First-principles data

monoclinic HfO2 in P21/c, defect pair of an O monovacancy and a Sn atom occupying a Hf lattice site, charge -1, spin 1/2, on the O site with 3 Hf at a mean 2.08 Å, about C1 symmetry, nucleus: O with 2 Hf at 2.00 to 2.09 Å and 1 Sn at 2.12 Å, 2.12 Å from the atom with the most spin; HSE06; ¹⁷O A-tensor eigenvalue of smallest magnitude -30.4 MHz; principal component of A(¹⁷O) with the second-largest magnitude -31.0 MHz; ¹⁷O A-tensor eigenvalue of largest magnitude -46.5 MHz; A_iso^core(¹⁷O) 3.42 MHz
α-quartz SiO2 in P3221, C on Si's site next to a vacancy of O, charge -1, spin 1/2, about C1 symmetry, nucleus: O with 1 C at 1.35 Å and 1 Si at 1.69 Å, 1.35 Å from the atom with the most spin; HSE06; ¹⁷O A-tensor eigenvalue of smallest magnitude -9.41 MHz; principal component of A(¹⁷O) with the second-largest magnitude -11.7 MHz; ¹⁷O A-tensor eigenvalue of largest magnitude -65.9 MHz; A_iso^core(¹⁷O) 12.4 MHz
α-Al2O3 in R-3c, N on O's site next to a vacancy of O, charge 0, spin 1/2, about C1 symmetry, nucleus: O with 4 Al at 1.85 to 1.97 Å, 3.26 Å from the atom with the most spin; HSE06; ¹⁷O A-tensor eigenvalue of smallest magnitude -11.3 MHz; principal component of A(¹⁷O) with the second-largest magnitude -11.3 MHz; ¹⁷O A-tensor eigenvalue of largest magnitude -20.2 MHz; A_iso^core(¹⁷O) 2.03 MHz
InGaZnO4 in P2/m, Zn monovacancy, Ga and Zn ordered in rows, charge +1, spin 1/2, about C1 symmetry, nucleus: O with 1 O at 1.32 Å and 1 In at 2.37 Å, part of the defect and with the most spin; HSE06 (remark: the state is in doubt); ¹⁷O A-tensor eigenvalue of smallest magnitude 43.3 MHz; principal component of A(¹⁷O) with the second-largest magnitude 45.7 MHz; ¹⁷O A-tensor eigenvalue of largest magnitude -254 MHz; A_iso^core(¹⁷O) 82.2 MHz